Calculated properties

AlInGaSe2S in Cm | PBE+D3(BJ) | hole conductivity effective mass (directional harmonic mean) 0.352 m_0 | alloy formation enthalpy from the Cm parent compounds In$_{2}$GaSe$_{2}$S and Al$_{2}$GaSe$_{2}$S -19.02 meV per atom
ordered Sb$_{2}$Se$_{1.5}$Te$_{1.5}$ in C2/m | PBE+D3(BJ) (remark: doubtful: the gap is so narrow that the bands may be inverted) | hole conductivity effective mass (directional harmonic mean) 0.204 m_0
Cd$_{3}$WN$_{4}$ in Pmn2$_{1}$ | GLLB-SC (remark: doubtful) | hole conductivity effective mass (directional harmonic mean) 1.353 m_0
ordered CuIn$_{0.5}$Al$_{0.5}$O$_{2}$ in P$\bar{3}$m1 | r2SCAN+D3(BJ)-ATM (remark: doubtful) | hole conductivity effective mass (directional harmonic mean) 3.375 m_0
Bi4SeS5 in Pm | vdW-DF-C09 | hole conductivity effective mass (directional harmonic mean) 0.202 m_0 | alloy formation enthalpy from the R$\bar{3}$m parent compounds Bi$_{2}$Se$_{3}$ and Bi$_{2}$S$_{3}$ -3.494 meV per atom
ordered Mg$_{0.5}$Zn$_{0.5}$Se in P3m1 | PBE+D3(BJ) | hole conductivity effective mass (directional harmonic mean) 0.336 m_0
SnBiSbTe4 in R3m, sheet, 1 layer | r2SCAN+rVV10 | hole conductivity effective mass (directional harmonic mean) 0.180 m_0
ordered Hf$_{0.5}$Zr$_{0.5}$I$_{4}$ in P2 | PBE+D3(BJ) | hole conductivity effective mass (directional harmonic mean) 0.626 m_0 | largest normal-mode wavenumber at the simulation cell's Brillouin-zone center 218.7 cm^-1 | alloy formation enthalpy from the P2/c parent compounds HfI$_{4}$ and ZrI$_{4}$ -0.099 meV per atom
ordered Mg$_{0.4}$Cd$_{0.2}$Hg$_{0.4}$S in I$\bar{4}$m2 | DFT-LDA | hole conductivity effective mass (directional harmonic mean) 0.332 m_0 | Voigt–Reuss–Hill shear modulus 17.27 GPa | Young's modulus (Voigt–Reuss–Hill average) 47.57 GPa | C11 95.58 GPa | C12 43.68 GPa
YAl$_{3}$P$_{3}$N in Cm | DFT (PBEsol) | hole conductivity effective mass (directional harmonic mean) 0.483 m_0 | alloy formation enthalpy from the Cm parent compounds YAl$_{3}$N$_{4}$ and YAl$_{3}$P$_{4}$ -85.95 meV per atom
Ga$_{2}$AlPAs$_{2}$ in P3m1 | DFT (PBE) | hole conductivity effective mass (directional harmonic mean) 0.175 m_0
WSSe in R3m, two-dimensional structure, 2-layer slab | PBE+D3(BJ) | hole conductivity effective mass (directional harmonic mean) 1.156 m_0
YSc$_{2}$Al$_{2}$N$_{5}$ in C2/m | DFT (PBEsol) | hole conductivity effective mass (directional harmonic mean) 0.418 m_0
ordered In$_{2}$Si$_{1.5}$Ge$_{0.5}$O$_{7}$ in R$\bar{3}$m | DFT (PBE) | hole conductivity effective mass (directional harmonic mean) 3.297 m_0 | Voigt–Reuss–Hill shear modulus 85.97 GPa | Young's modulus (Voigt–Reuss–Hill average) 227.1 GPa | largest normal-mode wavenumber at the simulation cell's Brillouin-zone center 817.0 cm^-1 | ν$_{VRH}$ 0.321 | longitudinal wave speed c$_{L}$ in a polycrystal 7.223 km s⁻¹
InGaS2 in P-3m1, sheet, 1 layer | PBEsol+D3 | hole conductivity effective mass (directional harmonic mean) 3.661 m_0
ordered MoS$_{1.5}$Se$_{0.5}$ in P2$_{1}$/m, two-dimensional structure, 2-layer slab | optB88-vdW | hole conductivity effective mass (directional harmonic mean) 0.983 m_0
Li2SeO4 in P21/c | DFT (PBE) (remark: doubtful) | hole conductivity effective mass (directional harmonic mean) 6.830 m_0
ordered InTe$_{0.5}$Se$_{0.5}$ in Pmn2$_{1}$, two-dimensional structure, 1L | DFT-LDA (remark: doubtful) | hole conductivity effective mass (directional harmonic mean) 4.112 m_0
MgBe3O4 in Cm | DFT (PBE) (remark: doubtful) | hole conductivity effective mass (directional harmonic mean) 1.630 m_0